Computed values

Q: What does DFT (r2SCAN) give for Al8InSr5 [R-3m]?
A: The σ_abs/V for a small spherical nanoparticle in water at λ = 400–700 nm is 15 μm²/μm³ and the σ_abs/V for a small spherical nanoparticle in water at λ = 700–1350 nm is 5.6 μm²/μm³.

Task: estimate the r2SCAN+rVV10 result for HfIn3Y3Te8 [R-3m].
Answer: σ_abs/V for a small spherical nanoparticle in water at λ = 400–700 nm 7.8 μm²/μm³ and σ_abs/V for a small spherical nanoparticle in water at λ = 700–1350 nm 1.2 μm²/μm³

Task: estimate the DFT (r2SCAN) result for Ba6O5F [C2/m].
Answer: σ_abs/V for a small spherical nanoparticle in water at λ = 400–700 nm 0.88 μm²/μm³ and σ_abs/V for a small spherical nanoparticle in water at λ = 700–1350 nm 31 μm²/μm³

Q: What does DFT (r2SCAN) give for RhMgSc2 [P4/mmm]?
A: The σ_abs/V for a small spherical nanoparticle in water at λ = 400–700 nm is 23 μm²/μm³ and the σ_abs/V for a small spherical nanoparticle in water at λ = 700–1350 nm is 7.6 μm²/μm³.

Task: estimate the DFT (r2SCAN) result for La3Si5 [P-62c].
Answer: σ_abs/V for a small spherical nanoparticle in water at λ = 400–700 nm 14 μm²/μm³ and σ_abs/V for a small spherical nanoparticle in water at λ = 700–1350 nm 4.4 μm²/μm³

Task: estimate the DFT (r2SCAN) result for TiRhIr4 [Cmmm].
Answer: σ_abs/V for a small spherical nanoparticle in water at λ = 400–700 nm 7.4 μm²/μm³ and σ_abs/V for a small spherical nanoparticle in water at λ = 700–1350 nm 2.8 μm²/μm³

Task: estimate the DFT (r2SCAN) result for Mg2Ba3 [P-3m1].
Answer: σ_abs/V for a small spherical nanoparticle in water at λ = 400–700 nm 32 μm²/μm³ and σ_abs/V for a small spherical nanoparticle in water at λ = 700–1350 nm 11 μm²/μm³

Task: estimate the r2SCAN+rVV10 result for Ta2TeS3 [Imm2].
Answer: σ_abs/V for a small spherical nanoparticle in water at λ = 400–700 nm 5.8 μm²/μm³ and σ_abs/V for a small spherical nanoparticle in water at λ = 700–1350 nm 9.6 μm²/μm³